First-principles data

According to HSE06, SnGe3Te4 (space group R3m) has an excess enthalpy over a mechanical mixture of R3m GeTe and R3m SnTe of 17.96 meV per atom.
According to LDA (VWN), ordered Sn0.5Ge0.5Te (space group Pm, monoclinic) (remark: doubtful: it includes the strain energy of another functional's geometry) has an excess enthalpy over a mechanical mixture of R3m GeTe and R3m SnTe of 26.00 meV per atom.